r2SCAN+rVV10 gives initially bare anatase TiO2(101), after replacing 7.8 O per nm² by 2 Cl each (1.16 nm² cell) (remark: a rebuilt layer, which a real surface needn't reach) an E_v of the slab relative to E_vac of -8.28 eV and a lowest empty electronic level of the slab, measured from vacuum of -6.27 eV.
r2SCAN+rVV10 predicts that the reaction CH3* + H* → CH4(g) (recombinative desorption) at the two atoms of one dimer (Si-CH3 and Si-H) on otherwise Cl-passivated Si(001)-(2 × 1) surface (2.36 nm² supercell) (remark: its k-points omit Γ, so the gap may be too wide; the reference surface relaxed to a lower form) has a highest occupied level of the slab relative to the vacuum level before the reaction of -6.22 eV, a lowest unoccupied eigenvalue of the slab prior to the step (E_vac = 0) of -4.37 eV and an E_HOMO − E_vac of the slab after the reaction step with any gaseous product removed of -6.06 eV.
r2SCAN+rVV10 predicts that the reaction O-AlEt2* + NH2 → O-AlEt(CH2CH2)* + NH3 (hydrogen abstraction by a radical; following O-H* + AlEt3 → O-AlEt2* + C2H6; the grafted Al is bonded to one O and one OH of the surface) on SiO2(101) (α-cristobalite, 4.9 single silanols/nm²) (1.63 nm² supercell) has an E_HOMO − E_vac of the slab after the reaction step with any gaseous product removed of -3.80 eV, a lowest unoccupied energy level of the product slab with respect to vacuum, without any gaseous by-product of -1.64 eV and a net change over the step in the simulation cell's out-of-plane dipole (positive outwards, initial surface to final surface, any gas-phase product removed) of 0.00 e Å.
HSE06-D3(BJ)//r2SCAN+rVV10 gives (110) MgF2 (1.58 nm² surface cell) an E_v of the slab relative to E_vac of -10.33 eV and a lowest empty electronic level of the slab, measured from vacuum of -2.20 eV.
r2SCAN+rVV10 gives the reaction MoO2Cl2 → MoO2Cl* + Cl* (dissociative adsorption) on bare amorphous InGaZnO4 (1.16 nm² cell) (remark: one patch of a glass that a learned potential made) a highest occupied level of the slab relative to the vacuum level before the reaction of -7.24 eV, a lowest unoccupied eigenvalue of the slab prior to the step (E_vac = 0) of -5.32 eV and a Δμ_⊥ per cell (TS minus unreacted surface, positive toward vacuum) of -0.28 e Å.
r2SCAN+rVV10 predicts that a full inhibitor layer of (dimethylamino)trimethylsilane (bound by SiMe3(NMe2) → SiMe3(NMe2)*) on amorphous Al2O3 slab terminated by 7.2 F per nm² (1.11 nm² surface unit cell, packing density 0.9 molecules/nm²) (remark: one more molecule would fit; one patch of a glass that a learned potential made; the slab has a lower form) has a slab highest occupied molecular orbital (HOMO) energy, E − E_vac of -7.12 eV and an energy of the slab's lowest empty electronic level with the vacuum level at zero of -2.51 eV.
r2SCAN+rVV10 gives an a-HfO2 surface prepared with 6.7 OH per nm² and then dosed to an uptake of 6.7 HF per nm² (1.20 nm² surface cell) (remark: a rebuilt layer, which a real surface needn't reach; one patch of a glass that a learned potential made) an E_v of the slab relative to E_vac of -6.66 eV and a lowest empty electronic level of the slab, measured from vacuum of -2.21 eV.
r2SCAN+rVV10 gives the etch step (*C)3SiH + CF3(g) → (*C)3Si• + CHF3(g) (CF3• taking H) on (0001)-oriented 4H-SiC in which every outermost silicon atom carries one hydrogen atom (0.98 nm² surface cell) (remark: on the hexagonally stacked one of this polytype's two terraces) an E_HOMO − E_vac of the slab (after the step, any gaseous product desorbed) of -5.36 eV, a vacuum-aligned lowest unoccupied level of the product slab, free of gaseous products of -3.63 eV and a change in perpendicular dipole moment per cell from the starting surface to the end of the step (positive towards the vacuum, any evolved gas removed) of -0.01 e Å.
r2SCAN+rVV10 predicts that a full inhibitor layer of butanethiol (bound by BuSH + OH* → C4H9S* + H2O) on amorphous WO3 with 4.1 OH per nm² (a model of tungsten's native oxide) (1.46 nm² cell, 4.1 molecules per nm²) (remark: one patch of a glass that a learned potential made; the full layer is unfavourable at 200 °C and 100 Pa; this layer may not form) has a slab highest occupied molecular orbital (HOMO) energy, E − E_vac of -5.44 eV and an energy of the slab's lowest empty electronic level with the vacuum level at zero of -4.15 eV.
r2SCAN+rVV10 gives the etch step (*NH)2(*O)Si(OH) + HF(g) → (*NH)2SiF(OH) + *OH (HF breaking the Si-O back bond, with a neighbouring group of the surface as the proton's relay) on amorphous Si2N2O surface with 1.7 NH2/nm², 3.4 OH/nm² and 3.4 NH/nm² (cleavage of the 1.66 Å bond of the Si initially coordinated by O at 1.62 and 1.66 Å and N at 1.70 and 1.73 Å, cell area 1.18 nm²) (remark: one patch of a glass that a learned potential made; one site of one small amorphous model; the surface is metastable, as it has a lower form) a highest occupied level of the slab relative to the vacuum level before reaction of -5.58 eV and a vacuum-referenced lowest unoccupied eigenvalue of the slab prior to the step of -1.14 eV.
r2SCAN+rVV10 predicts that the etch step (*N)2(*NH)Sn(NH2) + HF(g) → (*N)2(*NH)SnF + NH3(g) (HF replacing NH2; Sn in place of the reacting Si atom) on β-Si3N4(0001) with 6.0 NH2 and 6.0 NH per nm² (1.50 nm² cell) has a highest occupied level of the slab relative to the vacuum level before reaction of -4.24 eV, a vacuum-referenced lowest unoccupied eigenvalue of the slab prior to the step of -0.70 eV, an E_HOMO − E_vac of the slab (after the step, any gaseous product desorbed) of -4.55 eV and a vacuum-aligned lowest unoccupied level of the product slab, free of gaseous products of -0.93 eV.
r2SCAN+rVV10 gives one-layer-thick MoS2 with 0.7 × 10¹⁴ S atoms/cm² each replaced by 2 O (1.40 nm² surface cell) an E_v of the slab relative to E_vac of -6.44 eV and a lowest empty electronic level of the slab, measured from vacuum of -4.79 eV.
r2SCAN+rVV10 gives a full inhibitor layer of butylphosphonic acid (bound by BuPO3H2 + OH* → PC4H10O3* + H2O) on a-Ta2O5 with an OH site density of 4.7 sites/nm² (1.27 nm² surface unit cell, packing density 4.7 molecules/nm²) (remark: one patch of a glass that a learned potential made; sensitive to the site; the slab has a lower form) a slab highest occupied molecular orbital (HOMO) energy, E − E_vac of -6.03 eV and an energy of the slab's lowest empty electronic level with the vacuum level at zero of -2.35 eV.
HSE06-D3(BJ)//r2SCAN+rVV10 gives the (10-14) surface of CoCl2 with one extra CoCl2 unit (1.49 nm² surface cell) an E_v of the slab relative to E_vac of -7.76 eV and a lowest empty electronic level of the slab, measured from vacuum of -4.35 eV.
r2SCAN+rVV10 predicts that Si0.5Ge0.5(100)-(2×1), with one H on each dimer atom, after adsorbing 3.3 HCl per nm² (1.23 nm² cell) (remark: a rebuilt layer, which a real surface needn't reach; one random arrangement of the alloy; this method missed its lab check on level shifts) has an E_v of the slab relative to E_vac of -5.51 eV and a lowest empty electronic level of the slab, measured from vacuum of -3.91 eV.
r2SCAN+rVV10 gives the etch step *ZnF + HF(g) → *ZnF-F + H (on 1 O) (HF splitting its H-F bond) on fluorinated wurtzite ZnO(0001), with 5.6 bridging F per nm² (reactant geometry around one O of the site: r(O-Zn) = 1.93, 1.93, 1.93, 1.98 Å, in-plane cell area 1.08 nm²) (remark: the polar slab has an unscreened field) a highest occupied level of the slab relative to the vacuum level before reaction of -6.82 eV, a vacuum-referenced lowest unoccupied eigenvalue of the slab prior to the step of -5.23 eV and a Δμ_⊥ per cell (initial surface → TS, outward positive) of -0.13 e Å.